[r2SCAN+U shifted to the HSE06 gap] CeVF6 (space group C2/m): threshold energy for direct absorption of 1 per micrometer = 4.04 eV, calculated absorption onset energy minus bandgap = 1.09 eV, threshold energy for direct absorption of 10 per micrometer = 6.78 eV, α_direct at λ = 589 nm = 0.00 per μm, ideal solar cell efficiency η (thickness L = 0.5 μm, direct absorption) = 0.4 %
[r2SCAN shifted to the HSE06 gap] β-cadmium metaphosphate: threshold energy for direct absorption of 1 per micrometer = 6.33 eV, calculated absorption onset energy minus bandgap = 0.54 eV, threshold energy for direct absorption of 10 per micrometer = 7.45 eV, α_direct at λ = 589 nm = 0.00 per μm, ideal solar cell efficiency η (thickness L = 0.5 μm, direct absorption) = 0.0 %
[r2SCAN shifted to the HSE06 gap] monoclinic KCd2AlF8 (space group P2/m, no. 10): threshold energy for direct absorption of 1 per micrometer = 6.60 eV, calculated absorption onset energy minus bandgap = 0.90 eV, threshold energy for direct absorption of 10 per micrometer = 7.41 eV, α_direct at λ = 589 nm = 0.00 per μm, ideal solar cell efficiency η (thickness L = 0.5 μm, direct absorption) = 0.0 %
[r2SCAN+rVV10 shifted to the HSE06 gap] monoclinic C4H12N12Na2O6 (space group C2/m, no. 12): threshold energy for direct absorption of 1 per micrometer = 3.35 eV, calculated absorption onset energy minus bandgap = 0.01 eV, threshold energy for direct absorption of 10 per micrometer = 3.84 eV, α_direct at λ = 589 nm = 0.00 per μm, ideal solar cell efficiency η (thickness L = 0.5 μm, direct absorption) = 0.8 %
[r2SCAN+rVV10 shifted to the HSE06 gap] triclinic C9H14O3 (space group P-1, no. 2): threshold energy for direct absorption of 1 per micrometer = 4.62 eV, calculated absorption onset energy minus bandgap = 0.03 eV, threshold energy for direct absorption of 10 per micrometer = 4.68 eV, α_direct at λ = 589 nm = 0.00 per μm, ideal solar cell efficiency η (thickness L = 0.5 μm, direct absorption) = 0.0 %
[r2SCAN+rVV10 shifted to the HSE06 gap] triclinic C18H15AlCl3P (space group P-1, no. 2): threshold energy for direct absorption of 1 per micrometer = 4.94 eV, calculated absorption onset energy minus bandgap = 0.05 eV, threshold energy for direct absorption of 10 per micrometer = 4.95 eV, α_direct at λ = 589 nm = 0.00 per μm, ideal solar cell efficiency η (thickness L = 0.5 μm, direct absorption) = 0.0 %
[r2SCAN+rVV10 shifted to the HSE06 gap] C10H10Cl2N6O (space group P-1): threshold energy for direct absorption of 1 per micrometer = 4.50 eV, calculated absorption onset energy minus bandgap = 0.04 eV, threshold energy for direct absorption of 10 per micrometer = 4.57 eV, α_direct at λ = 589 nm = 0.00 per μm, ideal solar cell efficiency η (thickness L = 0.5 μm, direct absorption) = 0.0 %
[r2SCAN+rVV10 shifted to the HSE06 gap] C6H16Cu2N2O12 (space group P-1): threshold energy for direct absorption of 1 per micrometer = 4.43 eV, calculated absorption onset energy minus bandgap = 0.03 eV, threshold energy for direct absorption of 10 per micrometer = 4.43 eV, α_direct at λ = 589 nm = 0.00 per μm, ideal solar cell efficiency η (thickness L = 0.5 μm, direct absorption) = 0.0 %
[r2SCAN shifted to the HSE06 gap] trigonal BaPdWO6 (space group P312, no. 149): threshold energy for direct absorption of 1 per micrometer = 3.16 eV, calculated absorption onset energy minus bandgap = 0.09 eV, threshold energy for direct absorption of 10 per micrometer = 3.52 eV, α_direct at λ = 589 nm = 0.00 per μm, ideal solar cell efficiency η (thickness L = 0.5 μm, direct absorption) = 2.9 %
[r2SCAN+rVV10 shifted to the HSE06 gap] rhombohedral K3AuS2 (space group R-3c, no. 167): threshold energy for direct absorption of 1 per micrometer = 3.99 eV, calculated absorption onset energy minus bandgap = 0.41 eV, threshold energy for direct absorption of 10 per micrometer = 4.34 eV, α_direct at λ = 589 nm = 0.00 per μm, ideal solar cell efficiency η (thickness L = 0.5 μm, direct absorption) = 0.1 %
[r2SCAN+U shifted to the HSE06 gap] orthorhombic Na2MnSi2O6 (space group Pnnm, no. 58): threshold energy for direct absorption of 1 per micrometer = 5.07 eV, calculated absorption onset energy minus bandgap = 1.41 eV, threshold energy for direct absorption of 10 per micrometer = 6.93 eV, α_direct at λ = 589 nm = 0.00 per μm, ideal solar cell efficiency η (thickness L = 0.5 μm, direct absorption) = 0.0 %
[r2SCAN shifted to the HSE06 gap] monoclinic LiTaO2F2 (space group P21/c, no. 14): threshold energy for direct absorption of 1 per micrometer = 5.88 eV, calculated absorption onset energy minus bandgap = 0.08 eV, threshold energy for direct absorption of 10 per micrometer = 5.97 eV, α_direct at λ = 589 nm = 0.00 per μm, ideal solar cell efficiency η (thickness L = 0.5 μm, direct absorption) = 0.0 %
[r2SCAN shifted to the HSE06 gap] tetragonal Tl2CuPdF6 (space group I4/mmm, no. 139): threshold energy for direct absorption of 1 per micrometer = 3.19 eV, calculated absorption onset energy minus bandgap = 0.01 eV, threshold energy for direct absorption of 10 per micrometer = 3.31 eV, α_direct at λ = 589 nm = 0.00 per μm, ideal solar cell efficiency η (thickness L = 0.5 μm, direct absorption) = 2.8 %
[r2SCAN shifted to the HSE06 gap] monoclinic SrTiGeO5 (space group C2/c, no. 15): threshold energy for direct absorption of 1 per micrometer = 4.57 eV, calculated absorption onset energy minus bandgap = 0.13 eV, threshold energy for direct absorption of 10 per micrometer = 4.79 eV, α_direct at λ = 589 nm = 0.00 per μm, ideal solar cell efficiency η (thickness L = 0.5 μm, direct absorption) = 0.0 %
[r2SCAN shifted to the HSE06 gap] monoclinic LaCm3(PO4)4 (space group Cm, no. 8): threshold energy for direct absorption of 1 per micrometer = 6.96 eV, calculated absorption onset energy minus bandgap = 0.04 eV, threshold energy for direct absorption of 10 per micrometer = 7.22 eV, α_direct at λ = 589 nm = 0.00 per μm, ideal solar cell efficiency η (thickness L = 0.5 μm, direct absorption) = 0.0 %
[r2SCAN+rVV10 shifted to the HSE06 gap] orthorhombic Ba2GeS4 (space group Ama2, no. 40): threshold energy for direct absorption of 1 per micrometer = 4.15 eV, calculated absorption onset energy minus bandgap = 0.45 eV, threshold energy for direct absorption of 10 per micrometer = 4.28 eV, α_direct at λ = 589 nm = 0.00 per μm, ideal solar cell efficiency η (thickness L = 0.5 μm, direct absorption) = 0.0 %
[r2SCAN+rVV10 shifted to the HSE06 gap] orthorhombic Cs2ZnTiSe4 (space group Fddd, no. 70): threshold energy for direct absorption of 1 per micrometer = 3.16 eV, calculated absorption onset energy minus bandgap = 0.23 eV, threshold energy for direct absorption of 10 per micrometer = 3.47 eV, α_direct at λ = 589 nm = 0.00 per μm, ideal solar cell efficiency η (thickness L = 0.5 μm, direct absorption) = 3.4 %
[r2SCAN+U shifted to the HSE06 gap] tetragonal SrNi2V2O8 (space group I41cd, no. 110): threshold energy for direct absorption of 1 per micrometer = 4.36 eV, calculated absorption onset energy minus bandgap = 0.06 eV, threshold energy for direct absorption of 10 per micrometer = 4.45 eV, α_direct at λ = 589 nm = 0.00 per μm, ideal solar cell efficiency η (thickness L = 0.5 μm, direct absorption) = 0.0 %
[r2SCAN+U shifted to the HSE06 gap] Mo2P4O15 (space group P21): threshold energy for direct absorption of 1 per micrometer = 3.31 eV, calculated absorption onset energy minus bandgap = 0.01 eV, threshold energy for direct absorption of 10 per micrometer = 4.82 eV, α_direct at λ = 589 nm = 0.00 per μm, ideal solar cell efficiency η (thickness L = 0.5 μm, direct absorption) = 1.2 %
[r2SCAN+rVV10 shifted to the HSE06 gap] C2H6Cl3O2Ta (space group P-1): threshold energy for direct absorption of 1 per micrometer = 4.49 eV, calculated absorption onset energy minus bandgap = 0.06 eV, threshold energy for direct absorption of 10 per micrometer = 4.58 eV, α_direct at λ = 589 nm = 0.00 per μm, ideal solar cell efficiency η (thickness L = 0.5 μm, direct absorption) = 0.0 %
[r2SCAN+rVV10 shifted to the HSE06 gap] triclinic C6H17NO2P2 (space group P-1, no. 2): threshold energy for direct absorption of 1 per micrometer = 6.39 eV, calculated absorption onset energy minus bandgap = 0.21 eV, threshold energy for direct absorption of 10 per micrometer = 7.86 eV, α_direct at λ = 589 nm = 0.00 per μm, ideal solar cell efficiency η (thickness L = 0.5 μm, direct absorption) = 0.0 %
[r2SCAN shifted to the HSE06 gap+SOC] monoclinic Ba2UO5 (space group C2/c, no. 15): threshold energy for direct absorption of 1 per micrometer = 4.16 eV, calculated absorption onset energy minus bandgap = 0.38 eV, threshold energy for direct absorption of 10 per micrometer = 5.06 eV, α_direct at λ = 589 nm = 0.00 per μm, ideal solar cell efficiency η (thickness L = 0.5 μm, direct absorption) = 0.1 %
[r2SCAN+U shifted to the HSE06 gap] tetragonal Rb2CaFeF6 (space group I4/mmm, no. 139): threshold energy for direct absorption of 1 per micrometer = 6.72 eV, calculated absorption onset energy minus bandgap = 2.76 eV, threshold energy for direct absorption of 10 per micrometer = 8.51 eV, α_direct at λ = 589 nm = 0.00 per μm, ideal solar cell efficiency η (thickness L = 0.5 μm, direct absorption) = 0.0 %
[r2SCAN+rVV10 shifted to the HSE06 gap] triclinic ditin pyrophosphate (Sn2P2O7) (space group P-1, no. 2): threshold energy for direct absorption of 1 per micrometer = 4.30 eV, calculated absorption onset energy minus bandgap = 0.56 eV, threshold energy for direct absorption of 10 per micrometer = 4.82 eV, α_direct at λ = 589 nm = 0.00 per μm, ideal solar cell efficiency η (thickness L = 0.5 μm, direct absorption) = 0.0 %